First-principles data

We ran PBE on Ni$_{4}$SiGeO$_{8}$ [F-43m] ((001) plane strained biaxially by -1.5%) (remark: doubtful) and found that its harmonic mean of the directional hole effective masses is 1.676 m_e.
We ran r2SCAN on NaLiTa2Se6 [R3] and found that its harmonic mean of the directional hole effective masses is 0.616 m_e.
We ran revTPSS on K$_{3}$NbO$_{8}$ [I-42m] (remark: doubtful) and found that its harmonic mean of the directional hole effective masses is 4.154 m_e.
When CuAlGeSe$_{4}$ [I-4] ((100) plane strained biaxially by +2%) is calculated with vdW-DF-C09, the harmonic mean of the directional hole effective masses is 0.278 m_e.
We ran RPBE on PbTiO3 [Pm-3m] (on the lattice of PbZrO3) (remark: doubtful) and found that its harmonic mean of the directional hole effective masses is 1.906 m_e.
We ran r²SCAN+D3(BJ) on GaAl$_{6}$N$_{7}$ [R3m] ((0001) plane strained biaxially by +3%) and found that its harmonic mean of the directional hole effective masses is 0.726 m_e.
When SrZnAsI [Pmm2] is calculated with PBE+D3(BJ) (remark: doubtful), the harmonic mean of the directional hole effective masses is 2.523 m_e.
When CrTaO$_{4}$ (chromium tantalate) [Pmn2$_{1}$] is calculated with r2SCAN, the harmonic mean of the directional hole effective masses is 2.582 m_e and the max. atomic spin moment m$_{s}$ is 2.341 μ_B.